Computed values

r2SCAN predicts that an O atom (bonded to 2 In and 1 Ga; 3.31 Å from the defect) at an O vacancy holding one H (charge +1; as H on metal; the missing O was bonded to 2 Ga and 1 Zn; nearest metals Ga at 1.7 Å, Zn at 1.8 Å, Ga at 2.1 Å, Zn at 3.6 Å and In at 3.6 Å) in amorphous InGaZnO4 generated with a cooling rate of 3 K/ps (remark: such values missed their lab check; a learned potential made the glass; includes a lasting rearrangement of the glass) has a quadrupole coupling C_Q of ¹⁷O of 3.52 MHz and a field-gradient asymmetry η of 0.28. harmonic transition-state theory on RPBE//rev-vdW-DF2 predicts that Cu(CH3N(CH3)CH2C(CH3)O)* → Cu* + CH3N(CH3)CH2C(CH3)O* over the Al-terminated θ-CuAl2 (001) surface (remark: the saddle has no imaginary mode on a rigid slab) has a log10 of the forward rate constant in s⁻¹ (200 °C) of 8.8, a log10 of the forward rate constant in s⁻¹ (300 °C) of 9.5 and a log10 of the forward rate constant in s⁻¹ (400 °C) of 10.0. PBEsol gives the Mo monomer on a monolayer of Rh strained pseudomorphically to Cu(111) (remark: the same calculation in r2SCAN+rVV10 missed its lab check on metal adatoms; the added element's arrangement is assumed) an adsorption energy from the free atom (negative if bound) of -5.332 eV. r²SCAN+rVV10 predicts that the reaction Si-O + H2O → Si-OH + H-O of one molecule with one Si-O bond in densified amorphous SiO2 (at one 1.63 Å bond picked as typical, with the attacked Si bonded to 4 O, and the leaving O to 2 Si at an angle of 131° to the bond) (remark: this method missed its lab check on reaction energies; the glass is a bond-switching model; the attacked bond doesn't fully break) has a free energy of reaction (each gas at 1 bar, 25 °C) of 1.28 eV, a free energy of reaction (each gas at 1 bar, 400 °C) of 1.93 eV and a free energy of reaction (each gas at 1 bar, 900 °C) of 2.76 eV. r2SCAN gives an O atom (bonded to 1 In, 1 Ga and 1 Zn; 3.89 Å from the defect) at an O vacancy (charge 0; the missing O was bonded to 3 In and 1 Zn; nearest metals In at 1.8 Å, In at 2.0 Å, Zn at 2.1 Å, In at 2.6 Å and Ga at 3.3 Å) in amorphous In-Ga-Zn oxide (In:Ga:Zn = 2:1:1) (remark: not checked against measurements; a learned potential made the glass; with the core hole its sign may differ) an initial-state O 1s binding-energy shift (relative to its element's mean in the defect-free film) of -0.02 eV and an initial-state O 1s binding-energy shift (relative to the same atom without the defect) of -0.04 eV. PBEsol predicts that aluminum-substituted tetragonal HfO2 (P42/nmc) with a cation doping level of 6.25%, a compensating vacancy concentration of 1.56% of O sites and sequential dopant filling of adjacent cation layers parallel to (010) of the ferroelectric phase (Hf30Al2O63 supercell, zero stress) (remark: not checked against measurements; the tetragonal cell is distorted, and is tetragonal only on average; the cell is held, and may deform if free) has a mean optical permittivity of 5.03. PW6B95-D3(BJ)//ωB97X-D3(BJ) predicts that the ligand redistribution Ta(CH3)3Cl2(g) + BH3(g) → TaH(CH3)2Cl2(g) + BH2CH3(g) (remark: not checked against measurements) has a reaction enthalpy at 298 K of -20.4 kJ/mol. r²SCAN with semicore states gives a Zn atom (bonded to 4 O at 1.93 to 2.15 Å) in amorphous gallium zinc oxide with an atomic Ga:Zn ratio of 2:1 (defect-free quenched configuration #2) (remark: such values missed their lab check; a learned potential made the glass) a quadrupole coupling C_Q of ⁶⁷Zn of 26.2 MHz. optB88-vdW//rev-vdW-DF2 predicts that CH2CHCHCO* on Rh(111) (remark: the same calculation in rev-vdW-DF2 missed its lab check on binding energies) has a harmonic free energy of adsorption at 10 Pa (200 °C) of -1.37 eV, a harmonic free energy of adsorption at 10 Pa (300 °C) of -1.06 eV and a harmonic free energy of adsorption at 10 Pa (400 °C) of -0.75 eV. PBE0-D3(BJ)//ωB97X-D3(BJ) predicts that the gas-phase ion-pair formation e⁻ + Ni(MeCp)(allyl) → Ni(allyl)⁺ + MeCp⁻ + e⁻ (remark: not checked against measurements) has a thermochemical threshold energy at 0 K of 8.90 eV. HSE06 on r²SCAN geometries predicts that an In atom (bonded to 6 O at 2.13 to 2.24 Å) in amorphous oxide with a metal composition of In:Ga:Zn = 2:2:1 (defect-free quenched configuration #3) (remark: such values missed their lab check, which had only other elements; a learned potential made the glass; the sign means little, as η is near 1) has a quadrupole coupling C_Q of ¹¹⁵In of 135 MHz. r2SCAN gives a pair made of a P-for-Si substitution and a C-for-Si substitution in beta-Si3N4 (charge -3, C1 symmetry, atom: the defect's P, with 3 N and 1 C as neighbours) (remark: the defect has a further local mode, which wasn't calculated; further local modes may be missing) an on-site force constant (stiffest axis, with all other atoms held) of 69.0 eV/Å², an on-site force constant (middle axis, with all other atoms held) of 41.0 eV/Å² and an on-site force constant (softest axis, with all other atoms held) of 28.8 eV/Å². HISS + transition-state theory with r²SCAN prefactors predicts that interstitial H in amorphous In-Ga oxide (In:Ga = 1:1) (mean over sites) (remark: a learned potential made the glass; not checked against measurements; in r2SCAN it would probably ionise first at some sites) has a log10 of the lowest-barrier hop's rate per second (charge -1, H moves among the metals, at 100 °C) of 0.8, a log10 of the lowest-barrier hop's rate per second (charge -1, H moves among the metals, at 250 °C) of 4.3 and a log10 of the lowest-barrier hop's rate per second (charge -1, H moves among the metals, at 400 °C) of 6.3. PBEsol on HSE06 geometries predicts that a substitutional Zn dopant in diamond cubic Si (space group Fd-3m, cubic) (charge state -1, total spin 1/2, point group approx. Cs) has a net spin on all the Si atoms of 0.91 electrons and a net spin on all the Zn atoms of 0.09 electrons. optB86b-vdW on r²SCAN geometries predicts that Ag diffusing by the vacancy mechanism in Al1 Ru1 (space group Pm-3m, cubic) (substituting for Ru, as a complex with a vacant Ru site) (remark: not checked against measurements) has a solute-vacancy binding energy (positive if they attract) of 0.19 eV. harmonic transition-state theory on r²SCAN+rVV10//rev-vdW-DF2 predicts that the elementary step Ti(HN(CH3)2)(NH2)* → Ti(NH2)* + HN(CH3)2* over N–Ti-terminated TiN(100) (remark: the same calculation in rev-vdW-DF2 missed its lab check on barriers) has a log10 of the forward rate constant in s⁻¹ (200 °C) of 2.6, a log10 of the forward rate constant in s⁻¹ (300 °C) of 4.4, a log10 of the forward rate constant in s⁻¹ (400 °C) of 5.6 and a log10 of the backward rate constant in s⁻¹ (300 °C, per site at unit coverages) of 6.8. HSE06 predicts that a pair made of a H interstitial and a H interstitial in ferroelectric orthorhombic HfO2 (charge +1, spin 1/2, about C1 symmetry, nucleus: Hf with 7 O at 2.03 to 2.27 Å, 4.65 Å from the atom with the most spin) (remark: hardly checked against measurements for such a metal; this charge is never the stable one; the electron may be partly the host's own; the orbital term is left out, and may be large; the isotropic part lacks core polarization) has a principal ¹⁷⁷Hf hyperfine value (smallest in size) of 21.8 MHz, a principal ¹⁷⁷Hf hyperfine value (middle in size) of 22.4 MHz and a principal ¹⁷⁷Hf hyperfine value (largest in size) of 24.3 MHz. r²SCAN-D4/SMD//B3LYP-D4 with no outer waters gives the aqueous conversion of [Sn(OH)(H2O)5]³⁺ (octahedral, singlet) to [Sn(OH)(H2O)6]³⁺ (pentagonal bipyramidal, singlet) (water in the balanced reaction taken as liquid) (remark: not checked against measurements) a standard Gibbs energy change at 25 °C of 2.0 kJ/mol. optB88-vdW//rev-vdW-DF2 predicts that the reaction 3 Ir(EtCp)(cod)(g) + 5 SiH3N(CH3)2(g) → Ir3Si5(s) + 3 cyclo[C(CHCH3)CHCHCHCH](g) + 3 CHCCCH(g) + 17/2 C2H2(g) + 5 HCN(g) + 28 H2(g) (cod: 1,5-cyclooctadiene) (remark: this method missed its lab check, putting depositions too far uphill) has an electronic reaction energy of 44.74 eV, a reaction free energy with each gas at 1 bar (200 °C) of 11.55 eV, a reaction free energy with each gas at 1 bar (300 °C) of 5.92 eV and a reaction free energy with each gas at 1 bar (400 °C) of 0.22 eV. ωB97M-V/SMD//B3LYP-D4 predicts that Si-O cleavage by H3PO4(aq) in SiH2(SiH3)-OH (cluster model of Si) (3 additional explicit water molecules, 1 M etchant, associative mechanism) (remark: this method missed its lab check; the change with temperature is unreliable) has a Gibbs energy barrier at 80 °C (largest rise from the reactants or any minimum reached first) of 62.6 kJ/mol, a log10 of the Eyring rate per bond in s⁻¹ (80 °C, 1 mol/L of etchant) of 3.6, a Gibbs energy barrier at 160 °C (largest rise from the reactants or any minimum reached first) of 76.9 kJ/mol and a log10 of the Eyring rate per bond in s⁻¹ (160 °C, 1 mol/L of etchant) of 3.7. r2SCAN predicts that a-InGaZnO (In:Ga:Zn = 1:3:2) with one O atom replaced by F (where the host O had bonds of 1.85 Å to Ga and 2.09 and 2.09 Å to In, Fermi level at the bottom of the conduction band, with respect to 1/2 F2 and 1/2 O2) (remark: a learned potential made the glass; not checked against measurements; one site in one model) has a formation energy (charge +1) of -0.70 eV. r²SCAN+rVV10 predicts that a C atom (in C7H12HfNO; bonded to H, 2 C and Hf; one of 5 alike) of the adsorbed product of the step O-Hf(C5H5)(NMe2)2* + H2O → O-Hf(C5H5)(NMe2)(OH)* + HNMe2 (earlier: HfCp(NMe2)3 binds at O-H and loses NMe2 as HNMe2) on hydroxylated m-ZrO2(-111) slab with 4.5 bridge-bonded OH per nm² of surface (surface coverage 0.75 nm⁻²) (remark: the product may have lower forms) has a bond length C-H of 1.08 Å, a shortest bond length C-C of 1.41 Å, a longest bond length C-C of 1.42 Å, a bond length C-Hf of 2.56 Å and a height above the adsorbate-free surface's top heavy atom of 3.5 Å. BEEF-vdW on rev-vdW-DF2 geometries gives an ordered monolayer of the thiol C12H26S (R-SH → RS* + H*, R = dodecyl, H* on a surface anion) on pristine GaN(10-10) (3.04 molecules per square nanometre, with 1 in the computational cell) (remark: not checked against measurements) a reaction energy per molecule (from the uncoated surface and the gas, negative if favourable) of -3.20 eV. r²SCAN+rVV10 gives TiCl4 on InP(100) (2×2) with P dimers each bearing a single H (not dissociated, surface concentration 0.72E14 cm-2) a net Bader charge on the adsorbate of -0.36 e and a vacuum level shift on adsorption of 0.59 eV.